Computed values

With HISS, we obtain for the (100) face of W₅Mo₄ (C2/m) (film thickness 18.9 Å) a WF of 3.88 eV. With HSE06 hybrid DFT, we obtain for the (001) surface of Sr2Ga3 (Cmcm) (8.6 Å film) a WF of 3.05 eV.